First-principles data

InGaZnO4 (amorphous), O atom (bonded to 1 In and 2 Ga; 2.67 Å from the defect) at an O vacancy holding one H (charge +1; as H on metal; the missing O was bonded to 1 In, 1 Ga and 1 Zn; nearest metals Zn at 2.0 Å, Ga at 2.0 Å, In at 2.5 Å, Ga at 2.7 Å and Ga at 3.1 Å) / r²SCAN (remark: not checked against measurements; a learned potential made the glass; without the cell's charged background, about 0.2 eV higher per unit of positive charge; with the core hole its sign may differ) / initial-state O 1s binding-energy shift (relative to its element's mean in the defect-free film): 0.01 eV / initial-state O 1s binding-energy shift (relative to the same atom without the defect): 0.21 eV
amorphous In-Ga-Zn oxide (In:Ga:Zn = 2:2:1), O atom (bonded to 4 In; 2.92 Å from the defect) at interstitial H (charge -1; as H on metal; nearest metals In at 1.9 Å, In at 2.0 Å, Ga at 2.6 Å, Ga at 3.1 Å and In at 3.1 Å) / r²SCAN (remark: not checked against measurements; a learned potential made the glass; usually not the lowest form at this charge; without the cell's charged background, about 0.2 eV higher per unit of positive charge; with the core hole its sign may differ) / initial-state O 1s binding-energy shift (relative to its element's mean in the defect-free film): -0.07 eV / initial-state O 1s binding-energy shift (relative to the same atom without the defect): 0.00 eV
amorphous multicomponent oxide with In, Ga and Zn cations in a mole ratio of 1:1:2, O atom (bonded to 1 In, 1 Ga and 2 Zn; 3.98 Å from the defect) at interstitial H (charge -1; as a hydroxyl; nearest metals Zn at 2.4 Å, Zn at 2.5 Å, Zn at 2.6 Å, In at 2.8 Å and Zn at 3.1 Å) / r²SCAN (remark: not checked against measurements; a learned potential made the glass; it may ionize in a larger cell; metals trap two of the electrons, and in HSE06 such forms are almost never as stable as charge +1; without the cell's charged background, about 0.2 eV higher per unit of positive charge; with the core hole its sign may differ) / initial-state O 1s binding-energy shift (relative to its element's mean in the defect-free film): 0.48 eV / initial-state O 1s binding-energy shift (relative to the same atom without the defect): -0.19 eV
amorphous multicomponent oxide with In, Ga and Zn cations in a mole ratio of 1:3:2, O atom (bonded to 1 In and 2 Ga; 2.86 Å from the defect) at an O vacancy (charge +2; the missing O was bonded to 2 In, 1 Ga and 1 Zn; nearest metals Ga at 2.1 Å, In at 2.3 Å, Zn at 2.5 Å, In at 2.7 Å and Ga at 3.6 Å) / r²SCAN (remark: not checked against measurements; a learned potential made the glass; includes a lasting rearrangement of the glass; without the cell's charged background, about 0.2 eV higher per unit of positive charge; with the core hole its sign may differ) / initial-state O 1s binding-energy shift (relative to its element's mean in the defect-free film): -0.14 eV / initial-state O 1s binding-energy shift (relative to the same atom without the defect): -0.31 eV
amorphous multicomponent oxide with In, Ga and Zn cations in a mole ratio of 4:2:3, O atom (neighbours Ga at 1.86 Å (which has 4 O), Ga at 1.94 Å (6 O), Zn at 1.98 Å (4 O), In at 2.40 Å (6 O); 3.49 Å from the defect) at interstitial H (charge -1; as H on metal; nearest metals Zn at 1.7 Å, In at 2.0 Å, Ga at 2.5 Å, Zn at 3.0 Å and In at 3.1 Å) / r²SCAN (remark: not checked against measurements; a learned potential made the glass; usually not the lowest form at this charge; includes a lasting rearrangement of the glass; without the cell's charged background, about 0.2 eV higher per unit of positive charge; with the core hole its sign may differ) / initial-state O 1s binding-energy shift (relative to its element's mean in the defect-free film): 0.22 eV / initial-state O 1s binding-energy shift (relative to the same atom without the defect): -0.49 eV